DFT results

| Compound | Symmetry | Case | Method | First plasmon energy Ep (best-conducting or mean polarisation) [eV] |
|---|---|---|---|---|
| BeTeCl2 | I-4m2 | wavelength: 2480, thickness: 10 | r2SCAN+rVV10, for the best-conducting or the mean polarisation | 3.54 |
| CaRh2B2 | Fddd | - | r2SCAN, for the best-conducting or the mean polarisation | 13.11 |
| Mg6PdAl2 | P-62m | wavelength: 532, thickness: 10 | PBE, for the best-conducting or the mean polarisation | 11.93 |
| Ca-Mg-Pd compound CaMg3Pd2 | P6/mmm | wavelength: 532, thickness: 10 | PBEsol, for the best-conducting or the mean polarisation | 7.11 |